r2SCAN predicts that In(Pd)× (next to 4 In and 8 Pd) in Pd5AuIn2 (I4/mmm) (32-atom cell) (remark: doubtful) has an electronic density of states near the Fermi level (within about 0.4 eV) of 0.271 states/eV per atom. HISS gives Li(Cu) in NiCuAl2 (Fm-3m) (1 in 8) an electronic density of states near the Fermi level (within about 0.4 eV) of 0.165 states/eV per atom. r2SCAN gives Sn(Mg) (site 2 of 3) in Mg7In (P-6m2) (2.38% Sn) an electronic density of states near the Fermi level (within about 0.4 eV) of 0.392 states/eV per atom. BEEF-vdW gives Rh(Ga)× in RuRhGa2 (P4/mmm) (32-atom cell) an electronic density of states near the Fermi level (within about 0.4 eV) of 0.500 states/eV per atom. HSE06 gives V(Zr)× in ZrAuGe2 (P4/mmm) (32-atom cell) an electronic density of states near the Fermi level (within about 0.4 eV) of 0.412 states/eV per atom. r²SCAN+D3(BJ) predicts that P(Se) (site 3 of 4) in Hf3VS4Se4 (Pm) (25% P) has an electronic density of states near the Fermi level (within about 0.4 eV) of 0.236 states/eV per atom, a spin polarisation near the Fermi level of 31.42 %, a net spin magnetisation per cell of 0.347 Bohr magnetons and a max. atomic spin moment m_s of 0.625 Bohr magnetons. LDA gives Ge5Si5C2 (P1) an electronic density of states near the Fermi level (within about 0.4 eV) of 0.135 states/eV per atom. PBEsol gives TaWCo3 (Cc) an electronic density of states near the Fermi level (within about 0.4 eV) of 0.864 states/eV per atom and an E_mix (ref. Ta2Co3 and W2Co3, both Fdd2) of -4.168 meV per atom.